First-principles data

Compound, Method, Remark, Al-O bond length within the adsorbate [Å], C-O bond length within the adsorbate [Å]
Al(C2H5)2(CH3O) adsorbed on Al-terminated D023-ZrAl3(110), rev-vdW-DF2, "some starts fell apart, so it may be short-lived", 1.88, 1.44